Calculated properties

r2SCAN meta-GGA run on Al2Ga4P3As3 [No. 6], +1.2% strain applied along the [100] axis finished: unit cell dimension a = 6.894 Å, b-axis length = 3.923 Å, c = 9.615 Å, mass density = 4.154 g cm⁻³, mean nearest-neighbour distance = 2.396 Å, minimum first-shell coordination distance d_min of As = 2.430 Å